{"compound": "monoclinic AuGaSeTe", "space_group": "No. 9", "method": "AM05", "remark": "doubtful: it includes the strain energy of another functional's geometry", "enthalpy of formation [eV per atom]": -0.23}
{"compound": "tetragonal MgLi₂SiSe₄", "space_group": "No. 121", "method": "PBEsol", "enthalpy of formation [eV per atom]": -0.95}
{"compound": "YTa2Ru3", "space_group": "P4/mmm", "method": "PET-OMAD-S (machine-learned potential)", "remark": "without LO-TO splitting", "highest optical phonon frequency at Γ [cm-1]": 218}
{"compound": "hexagonal Cd₃SeTe₂", "space_group": "No. 186", "method": "evGW0@r2SCAN", "calculated bandgap [eV]": 1.30}